{"compound": "orthorhombic Ge2 Li1 N3", "space_group": "Imm2, No. 44", "method": "hybrid DFT (HSE06)", "formation energy per atom [eV per atom]": -0.34}
{"compound": "(010) monoclinic La3 Nd2 Sn4 surface", "space_group": "P21/c, No. 14", "method": "r²SCAN+rVV10", "surface energy γ [J/m^2]": 1.08}
{"compound": "Mg2SeS", "space_group": "P-4m2", "system": "interstitial Fe", "method": "the study of a defect (r²SCAN, against HSE06's band edges)", "formation energy of the defect with the Fermi level at mid-gap, under growth conditions that favour it [eV]": 1.80, "interstitial formation energy at mid-gap (elemental reference) [eV]": 1.80}
{"compound": "orthorhombic Co4 Ho1 Th1", "space_group": "Pmmm, No. 47", "method": "DFT (r2SCAN)", "V/N [Å³/atom]": 18.0}
{"compound": "(100) cubic potassium metaantimonate surface", "space_group": "Fd-3m, No. 227", "method": "r²SCAN+rVV10", "χ (semilocal DFT) [eV]": 5.04, "ionization potential (semilocal DFT) [eV]": 7.23}
{"compound": "(10-13) hP12-tungsten diboride surface", "method": "DFT (r2SCAN)", "surface energy γ [J/m^2]": 2.50}
{"compound": "cubic Ca1 Cu3 O12 Sn4", "space_group": "Im-3, No. 204", "system": "ion: O, by: vacancy, directions: 1", "method": "a search for hops corrected in HSE06 (with a learned potential, which alone relaxed some or all structures)", "remark": "here with no correction for the supercell's size", "activation energy for oxygen migration by the vacancy mechanism along the most favourable path, calculated with HSE06 [eV]": 0.78}
{"compound": "rhombohedral In1 Sc1 Se2", "space_group": "R-3m, No. 166", "method": "r²SCAN+rVV10", "G-modulus [GPa]": 28, "E-modulus [GPa]": 71}
{"compound": "arsenolite (As4O6)", "space_group": "Fd-3m", "method": "hybrid DFT (HSE06)", "theoretical smallest direct gap [eV]": 5.45, "theoretical band gap including spin-orbit coupling [eV]": 5.37, "expt.": "band gap 4.0 eV (senarmontite type)"}
{"compound": "monoclinic O5 Y2 Zr1", "space_group": "P21/c, No. 14", "method": "DFT (r2SCAN)", "V/N [Å³/atom]": 15.7}
{"compound": "triclinic Ir6 O36 Re1 Sc17", "space_group": "P1, No. 1", "method": "DFT (r2SCAN)", "remark": "the magnetic order is undecided", "magnetic moment per atom [Bohr magnetons per atom]": 0.03}
{"compound": "(10-17) rhombohedral Au1 Cu6 surface", "space_group": "R-3m, No. 166", "method": "DFT (r2SCAN)", "remark": "on (10−17), next to Cu", "dissociation barrier of adsorbed H2O (r2SCAN) [eV]": 0.95, "energy barrier for dissociating gaseous H2O on the surface (r²SCAN) [eV]": 0.53, "r2SCAN energy of H2O fragments coadsorbed on neighboring sites [eV]": -0.49, "TS energy for H2O bond scission calculated with the r2SCAN meta-GGA [eV]": 0.525}
{"compound": "orthorhombic Ag2 Cu1 S4 Sb1", "space_group": "Pmn21, No. 31", "method": "hybrid DFT (HSE06)", "magnetic moment per atom [Bohr magnetons per atom]": 0.00}
{"compound": "aragonite calcium carbonate", "space_group": "Pnma, No. 62", "method": "r²SCAN+rVV10", "formation energy per atom [eV per atom]": -2.48, "expt.": "formation enthalpy -1207 kJ/mol (BaCO3 type, 298 K)"}
{"compound": "tetragonal Al1 Ni1 V1", "space_group": "P4mm, No. 99", "method": "DFT (r2SCAN)", "formation energy per atom [eV per atom]": -0.38}
{"compound": "tetragonal Ni4 Y1 Zn8", "space_group": "I4/mmm, No. 139", "method": "DFT (r2SCAN)", "magnetic moment per atom [Bohr magnetons per atom]": 0.00}